Calculated properties

r2SCAN+rVV10 gives cubic LiNiBi [F-43m] a shear modulus of 27 GPa and a Young's modulus of 72 GPa. r2SCAN meta-GGA predicts that the orthorhombic ThTeS (201) surface [Pnma] has a surface energy of 0.6 J/m².